Simulation summary

- methylated amorphous SiO2 with 2.8 Si-CH3/nm² and 1.4 OH/nm² (model of SiOCH), reaction O-H* + Ru(EtCp)2 → O-Ru(EtCp)* + EtCpH (Ru(EtCp)2 = bis(ethylcyclopentadienyl)ruthenium) at a full inhibitor layer of (3-aminopropyl)triethoxysilane (bound by APTES + H* → SiC7H18NO2* + C2H6O; 0.7 per nm²), 1.45 nm² surface unit cell, gas-phase pressure of 10 Pa: transition-state theory on ωB97M-V//r2SCAN+rVV10 (remark: not checked against measurements; one patch of a glass that a learned potential made; the slab may have a lower form; with estimated vibrations) log10 of the surface reaction rate constant relative to the adsorbed state, k in s⁻¹, T = 250 °C -15.0
- bare W(110), tetraisopropoxohafnium adsorbed on a full inhibitor layer of butanethiol (bound by BuSH → C4H9S* + ½ H2; 6.1 per nm²), less one molecule per cell,, 1.48 nm² cell: optB88-vdW//r2SCAN+rVV10 (remark: not checked against measurements; the reference layer relaxed to a lower form) molecular adsorption energy (negative if bound) -1.05 eV
- bare Ru(0001), reaction HfCp(NMe2)3 → Hf(C5H5)(NMe2)2* + NMe2* (HfCp(NMe2)3 = (cyclopentadienyl)tris(dimethylamido)hafnium) at a full inhibitor layer of butyl(dimethylamino)dimethylsilane (bound by SiMe2(nBu)(NMe2) → SiC8H20N* + ½ H2; 1.9 per nm²), 1.57 nm² cell: r2SCAN+rVV10 (remark: not checked against measurements; a product has no bond to the surface, and might desorb; other bonds change too; the inhibitors move aside, over an unknown barrier) ΔEr for forming the adsorbed products from the non-interacting reactants 0.70 eV
- amorphous HfO2 with 6.7 OH/nm², Si2H6 adsorbed, 1.19 nm² surface unit cell, gas-phase pressure of 10 Pa: transition-state theory on r2SCAN+rVV10 (remark: not checked against measurements; one patch of a glass that a learned potential made) log10 of the fractional coverage of physisorbed or chemisorbed intact molecules in equilibrium with the gas at 250 °C, not counting reactions -6.0
- clean (100) surface of TiN, reaction [C11H19O2]* + Mo(CO)6 → [C11H19O2]Mo(CO)5* + CO at a full inhibitor layer of 2,2,6,6-tetramethyl-3,5-heptanedione (enol) (bound by Hthd → C11H19O2* + ½ H2; 1.7 per nm²), less one molecule per cell,, 1.78 nm² supercell: r2SCAN+rVV10 (remark: not checked against measurements; a lower path may exist; from a constrained structure, not a true saddle; its electronic state is in doubt) ΔE‡ relative to the separated reactants 2.24 eV, reaction barrier from the adsorbed state 3.91 eV
- bare Mo(110) surface, reaction C12H28NSi* → CH2* + C11H26NSi* at a full inhibitor layer of (dimethylamino)dimethyl(octyl)silane (bound by SiMe2(nOct)(NMe2) → SiC12H28N* + ½ H2; 2.6 per nm²), 1.54 nm² supercell: rev-vdW-DF2//r2SCAN+rVV10 (remark: r2SCAN+rVV10 missed its lab check on layers' densities and losses; the products may lie far above their lowest places) reaction energy before product desorption 0.27 eV
- β-Si3N4(0001) with 6.0 OH and 6.0 NH per nm², carrying the product of O-H* + Ru(acac)2(CO)2 → O-Ru(acac)(CO)2* + Hacac, H2 adsorbed, 1.50 nm² cell, gas at 10 Pa: transition-state theory on rev-vdW-DF2//r2SCAN+rVV10 (remark: not checked against measurements; the precursor's own reaction is doubtful; the slab has a lower form) log10 of the fractional coverage of physisorbed or chemisorbed intact molecules in equilibrium with the gas at 250 °C, not counting reactions -8.2
- bare Cu(110) surface, reaction Hf(NMe2)4 → C8H23HfN4* + H* (by C-H scission; Hf(NMe2)4 = tetrakis(dimethylamido)hafnium) at a full inhibitor layer of aniline (bound by aniline → C6H6N* + ½ H2; 3.7 per nm²), 1.08 nm² surface unit cell, gas-phase pressure of 10 Pa: transition-state theory on r2SCAN+rVV10 (remark: not checked against measurements; assumes that the H is carried off; with estimated vibrations) base-10 logarithm of the per-site net rate in s⁻¹ at 150 °C, assuming no competing reactions -10.9, base-10 logarithm of the per-site net rate in s⁻¹ at 250 °C, assuming no competing reactions -9.9, base-10 logarithm of the per-site net rate in s⁻¹ at 350 °C, assuming no competing reactions -9.1
- bare Rh(111) surface, MoCl5 adsorbed on a full inhibitor layer of (dimethylamino)trimethylsilane (bound by SiMe3(NMe2) → SiC5H14N* + ½ H2; 2.0 per nm²), 0.99 nm² supercell: transition-state theory on r2SCAN+rVV10 (remark: not checked against measurements; r2SCAN+rVV10's magnetism here may be an artefact; the inhibitors move aside, over an unknown barrier; with estimated vibrations) Arrhenius parameter Ea of molecular desorption at 400 °C 3.93 eV, log10 A (s⁻¹), molecular desorption, 400 °C 18.4, log10 of the first-order rate constant for molecular desorption in s⁻¹ at 250 °C -19.5, log10 of the first-order rate constant for molecular desorption in s⁻¹ at 400 °C -11.0, log10 of the first-order rate constant for molecular desorption in s⁻¹ at 550 °C -5.7
- OH/H-terminated Si(100)-(2×1) (one of each per dimer, all OH on the same side of the dimer row), reaction O-H* + HfCp(NMe2)3 → O-Hf(C5H5)(NMe2)2* + HNMe2 (HfCp(NMe2)3 = (cyclopentadienyl)tris(dimethylamido)hafnium), 1.18 nm² supercell: rev-vdW-DF2//r2SCAN+rVV10 (remark: r2SCAN+rVV10 missed its lab check on barriers) reaction barrier from the adsorbed state -0.02 eV, ΔE‡ relative to the separated reactants -0.90 eV
- bare TaN(100), cubic phase, distorted, reaction Mo(PhEt)2 → C16H19Mo* + H* (by C-H scission, on the surface's metal atoms; Mo(PhEt)2 = bis(ethylbenzene)molybdenum), 1.54 nm² supercell: rev-vdW-DF2//r2SCAN+rVV10 (remark: r2SCAN+rVV10 missed its lab check on barriers; a higher saddle may lie on the way; a structure isn't fully relaxed; its electronic state is in doubt; the adsorbed molecule has a nearly broken bond; the ideal slab's distortion is peculiar to this cell) reaction barrier from the adsorbed state 0.56 eV
- bare NiSi(010) surface, indexed in Pnma with b as the shortest axis, reaction RuCp2 → Ru(C5H5)* + C5H5* (RuCp2 = bis(cyclopentadienyl)ruthenium), 1.13 nm² surface unit cell, gas-phase pressure of 10 Pa: transition-state theory on rev-vdW-DF2//r2SCAN+rVV10 (remark: this method missed its lab check on sticking probabilities; a higher saddle may lie on the way; a structure isn't fully relaxed; crowded by its periodic images; the adsorbed molecule has a nearly broken bond; the path was followed in a higher electronic state; the slab has a lower form) log10 of the surface reaction rate constant relative to the adsorbed state, k in s⁻¹, T = 250 °C -0.6
- Si0.5Ge0.5(100) carrying OH on the Si and H on the Ge of each dimer, alternately on either side of the row, reaction Ge-H* + Ru(EtCp)2 → Ge-Ru(EtCp)* + EtCpH (Ru(EtCp)2 = bis(ethylcyclopentadienyl)ruthenium), 1.22 nm² surface unit cell, gas-phase pressure of 10 Pa: transition-state theory on rev-vdW-DF2//r2SCAN+rVV10 (remark: this method missed its lab check on sticking probabilities; a lower path may exist; crowded by its periodic images; one random arrangement of the alloy) Arrhenius activation energy for reaction from the adsorbed state (250 °C) 1.94 eV, log10 of the surface reaction rate constant relative to the adsorbed state, k in s⁻¹, T = 250 °C -6.0, log10(k_rev/s⁻¹) at 250 °C 2.9, log10 of the reactive uptake coefficient at 250 °C -15.9
- amorphous WO3 with 4.1 OH per nm² (a model of tungsten's native oxide), H2O adsorbed on a full inhibitor layer of trimethoxy(propyl)silane (bound by Si(nPr)(OMe)3 + H* → SiC5H13O2* + CH4O; 2.0 per nm²), 1.46 nm² cell: r2SCAN+rVV10 (remark: one patch of a glass that a learned potential made) shortest H–O distance between the molecule and the surface (H in the molecule, O in the surface) 1.90 Å, net QTAIM (Bader) charge of the adsorbed species -0.01 e
- amorphous MoO3 with 4.1 OH/nm² (model of the native oxide on Mo), bis(ethylcyclopentadienyl)ruthenium adsorbed on a full inhibitor layer of (dimethylamino)trimethylsilane (bound by SiMe3(NMe2) + H* → SiC3H9* + C2H7N; 2.7 per nm²), less one molecule per cell,, 1.46 nm² surface unit cell, gas-phase pressure of 10 Pa: transition-state theory on r2SCAN+rVV10 (remark: not checked against measurements; one patch of a glass that a learned potential made; with estimated vibrations) log10 of the fractional coverage of physisorbed or chemisorbed intact molecules in equilibrium with the gas at 250 °C, not counting reactions -4.4
- hydroxylated hexagonal La2O3(0001), with 10.0 OH per nm², reaction O-H* + MoF6 → O-MoF5* + HF (with that O pulled off the surface in the product's settled form), 1.20 nm² cell: rev-vdW-DF2//r2SCAN+rVV10 (remark: not checked against measurements; the slab has a lower form; the surface has many forms, and lower ones may exist) energy of the separated products relative to the separated reactants -1.99 eV, net reaction energy with reactants and products at infinite separation and the surface annealed -2.11 eV